DFT results

crystal; space group; system; functional; remark; result
Al4P3Sb; Pmm2; -; GFN1-xTB (tight binding); -; highest Gamma-point phonon wavenumber of the calculated cell 417.0 cm^-1
Y₂Se₃; R3̄m; lattice fixed to that of Sc₂Se₃; HSE06+D3; -; "mean NN distance 2.724 Å; Y-site bond length averaged over the 6 nearest neighbours 2.796 Å"
WPd₂; I4/mmm; -; r²SCAN; doubtful; "directionally averaged resistivity–mean free path product 30.19 10⁻¹⁶ Ω m²; ρλ perpendicular to the c-axis 31.62 10⁻¹⁶ Ω m²"
Sc₃AlN₄; I4/mmm; -1% (001) biaxial strain; SevenNet-l3i5 (machine-learned potential); -; "strain-induced change in total energy 2.787 meV/atom; mean in-plane normal stress in the tension-positive convention -4.195 GPa"